With the study of doping limits (r²SCAN, against HSE06's band edges), we obtain for CdAlSbS in R3m an n-type doping limit (E_CBM − EF) of -0.02 eV and a lowest Fermi level attainable by p-type doping, referenced to the VBM of 0.17 eV.

With the study of doping limits (r²SCAN, against HSE06's band edges), we obtain for SrMg2Ga2N4 in Cm an n-type doping limit (E_CBM − EF) of 0.99 eV and a lowest Fermi level attainable by p-type doping, referenced to the VBM of 1.45 eV.

With the study of doping limits (r²SCAN, against HSE06's band edges), we obtain for RuSi2 in Cmce an n-type doping limit (E_CBM − EF) of 0.13 eV, a lowest Fermi level attainable by p-type doping, referenced to the VBM of -0.69 eV and a lower of the two doping limits, each measured into the gap from its band edge of -0.69 eV.

With the study of doping limits (r²SCAN+rVV10, against HSE06's band edges), we obtain for Tl9HoTe6 in I4/m an n-type doping limit (E_CBM − EF) of 0.28 eV and a lowest Fermi level attainable by p-type doping, referenced to the VBM of -0.51 eV.

Calculations on Sc2GeO5 in C2/c with the study of doping limits (r²SCAN, against HSE06's band edges) yield an n-type doping limit (E_CBM − EF) of 1.38 eV and a lowest Fermi level attainable by p-type doping, referenced to the VBM of 1.60 eV.

Calculations on CdZnGa4S8 in P-4 with the study of doping limits (r²SCAN+rVV10, against HSE06's band edges) yield an n-type doping limit (E_CBM − EF) of 0.64 eV and a lowest Fermi level attainable by p-type doping, referenced to the VBM of 1.27 eV.

With the study of doping limits (r²SCAN, against HSE06's band edges), we obtain for CuZn2AlS4 in I-42m an n-type doping limit (E_CBM − EF) of 1.13 eV and a lowest Fermi level attainable by p-type doping, referenced to the VBM of 0.42 eV.

Calculations on Ba3Ga2N4 in Pnna with the study of doping limits (r²SCAN+rVV10, against HSE06's band edges) yield an n-type doping limit (E_CBM − EF) of 0.17 eV and a lowest Fermi level attainable by p-type doping, referenced to the VBM of 0.89 eV.

Calculations on Ag2CdSnSe3S in Cm with the study of doping limits (r²SCAN+rVV10, against HSE06's band edges) yield an n-type doping limit (E_CBM − EF) of 0.01 eV and a lowest Fermi level attainable by p-type doping, referenced to the VBM of 0.24 eV.

Calculations on Sr3Ga2O6 in I4/mmm with the study of doping limits (r²SCAN+rVV10, against HSE06's band edges) yield an n-type doping limit (E_CBM − EF) of 0.00 eV, a lowest Fermi level attainable by p-type doping, referenced to the VBM of 0.68 eV and a lower of the two doping limits, each measured into the gap from its band edge of 0.00 eV.

Calculations on Tl2CdCl8 in C2/m with the study of doping limits (r²SCAN+rVV10, against HSE06's band edges) yield an n-type doping limit (E_CBM − EF) of 0.46 eV and a lowest Fermi level attainable by p-type doping, referenced to the VBM of 1.16 eV.

With the study of doping limits (r²SCAN, against HSE06's band edges), we obtain for CuZn2GaTe4 in I-42m an n-type doping limit (E_CBM − EF) of 0.82 eV and a lowest Fermi level attainable by p-type doping, referenced to the VBM of 0.07 eV.

With the study of doping limits (r²SCAN, against HSE06's band edges), we obtain for Sr3GeO in Pnma an n-type doping limit (E_CBM − EF) of -0.37 eV and a lowest Fermi level attainable by p-type doping, referenced to the VBM of -0.70 eV.

With the study of doping limits (r²SCAN, against HSE06's band edges), we obtain for Fe3Al2Si3 in P-1 an n-type doping limit (E_CBM − EF) of 0.545 eV and a lowest Fermi level attainable by p-type doping, referenced to the VBM of -0.02 eV.

Calculations on magnesium oxide with the study of doping limits (r²SCAN, against HSE06's band edges) yield an n-type doping limit (E_CBM − EF) of 0.57 eV and a lowest Fermi level attainable by p-type doping, referenced to the VBM of 0.11 eV.

With the study of doping limits (r²SCAN, against HSE06's band edges), we obtain for LuAP (LuAP) an n-type doping limit (E_CBM − EF) of 2.09 eV and a lowest Fermi level attainable by p-type doping, referenced to the VBM of 0.77 eV.

Calculations on HgIn4P4S in R3m with the study of doping limits (r²SCAN, against HSE06's band edges) yield an n-type doping limit (E_CBM − EF) of -0.027 eV and a lowest Fermi level attainable by p-type doping, referenced to the VBM of 1.18 eV.

Calculations on ordered CdTe0.5Se0.25S0.25 in I-42m with the study of doping limits (r²SCAN, against HSE06's band edges) yield an n-type doping limit (E_CBM − EF) of -0.76 eV, a lowest Fermi level attainable by p-type doping, referenced to the VBM of -0.16 eV and a larger of the n-type and p-type doping limits of -0.16 eV.

With the study of doping limits (r²SCAN, against HSE06's band edges), we obtain for InAl2P3 in Cc an n-type doping limit (E_CBM − EF) of -0.49 eV, a lowest Fermi level attainable by p-type doping, referenced to the VBM of -0.10 eV and a larger of the n-type and p-type doping limits of -0.10 eV.

Calculations on ordered GaAs0.875P0.125 in F-43m with the study of doping limits (r²SCAN, against HSE06's band edges) yield an n-type doping limit (E_CBM − EF) of -0.23 eV and a lowest Fermi level attainable by p-type doping, referenced to the VBM of -0.79 eV.

With the study of doping limits (r²SCAN+rVV10, against HSE06's band edges), we obtain for ZnPo in F-43m an n-type doping limit (E_CBM − EF) of -0.56 eV and a lowest Fermi level attainable by p-type doping, referenced to the VBM of -0.47 eV.

Calculations on TmBi2O4I in P4/mmm with the study of doping limits (r²SCAN, against HSE06's band edges) yield an n-type doping limit (E_CBM − EF) of -0.29 eV and a lowest Fermi level attainable by p-type doping, referenced to the VBM of 0.35 eV.

With the study of doping limits (r²SCAN, against HSE06's band edges), we obtain for PbTi2O6 in C2/m an n-type doping limit (E_CBM − EF) of -0.50 eV and a lowest Fermi level attainable by p-type doping, referenced to the VBM of 1.31 eV.

With the study of doping limits (r²SCAN+rVV10, against HSE06's band edges), we obtain for CuZn2GaS4 in I-42m an n-type doping limit (E_CBM − EF) of 0.912 eV and a lowest Fermi level attainable by p-type doping, referenced to the VBM of 0.35 eV.